| Formula | Space group | Method | Result |
|---|---|---|---|
| BaSrCoO4 | P21/m | r²SCAN+U | distance to the next valence band of its spin 0.00 eV |
| Tl3Zn2MnF9 | P-3m1 | r²SCAN+U | distance to the next valence band of its spin 0.10 eV |
| Na3Mg2RuO6 | C2/m | DFT-r2SCAN | distance to the next valence band of its spin 0.13 eV |
| Li3CeBr6 | C2 | r²SCAN+U | distance to the next valence band of its spin 1.35 eV; distance to the valence top of the other spin 1.34 eV |
| SrGeIrO6 | P-31c | DFT-r2SCAN | distance to the next valence band of its spin 0.00 eV |
| NiCrSbO6 | P42nm | r²SCAN+U | distance to the next valence band of its spin 0.00 eV |
| NaZnF4 | P21/c | DFT-r2SCAN | distance to the next valence band of its spin 0.00 eV; distance to the valence top of the other spin 0.03 eV |
| Ac2CoSnO6 | C2/m | r²SCAN+U | distance to the next valence band of its spin 0.12 eV |
| K3NpSb2Te6 | C2/m | r²SCAN+rVV10 | distance to the next valence band of its spin 0.04 eV |
| CrF3 | P4/mbm | r²SCAN+U | distance to the next valence band of its spin 0.00 eV |
| SrCo(PO4)2 | C2/m | r²SCAN+U | distance to the next valence band of its spin 0.03 eV |
| LiPdCrO4 | Imma | r²SCAN+U | distance to the next valence band of its spin 0.00 eV |
| ZnVO3 | Pnma | r²SCAN+U | distance to the next valence band of its spin 0.00 eV |
| BaLa2CuO5 | I4/mcm | DFT-r2SCAN | distance to the next valence band of its spin 0.25 eV |
| K5TcO4F2 | Amm2 | DFT-r2SCAN | distance to the next valence band of its spin 0.11 eV |
| KPb2UBr8 | P2/m | r²SCAN+U | distance to the next valence band of its spin 0.00 eV; distance to the valence top of the other spin 1.77 eV |
| Cm2Cl3 | C2/m | r²SCAN+rVV10 | distance to the next valence band of its spin 0.23 eV |
| Co5Mn3O16 | Cm | r²SCAN+U | distance to the next valence band of its spin 0.04 eV |
| T-La2CuO4 | I4/mmm | DFT-r2SCAN | distance to the next valence band of its spin 0.26 eV |
| BaMg2MnH8 | P-3m1 | DFT-r2SCAN | distance to the next valence band of its spin 0.06 eV |
| ZnCr2O4 | Fd-3m | r²SCAN+U | distance to the next valence band of its spin 0.00 eV |
| WOI3 | P42/mnm | r²SCAN+U+rVV10 | distance to the next valence band of its spin 0.06 eV |
| CaMn2O4 | Fddd | r²SCAN+U | distance to the next valence band of its spin 0.09 eV |
| ScCmO3 | Pnma | DFT-r2SCAN | distance to the next valence band of its spin 0.00 eV |
| MoP2O7 | C2 | r²SCAN+U | distance to the next valence band of its spin 0.27 eV |
| Li2FeV(PO4)2(OH)2 | P-1 | r²SCAN+U | distance to the next valence band of its spin 0.01 eV |
| Cs2PbMnBr6 | P-3m1 | r²SCAN+U+rVV10 | distance to the next valence band of its spin 0.01 eV |
| Ra2YWO6 | R-3m | r²SCAN+U | distance to the next valence band of its spin 2.38 eV |
| Ba5AlMo2O11 | Pnma | r²SCAN+U | distance to the next valence band of its spin 0.00 eV |
| K3Ca2NpSe6 | C2/m | r²SCAN+rVV10 | distance to the next valence band of its spin 0.08 eV |
| chalcopyrite CuFeS2 | - | DFT-r2SCAN | distance to the next valence band of its spin 0.01 eV |
| Ca2Ru2O7 | Fd-3m | DFT-r2SCAN | distance to the next valence band of its spin 0.00 eV |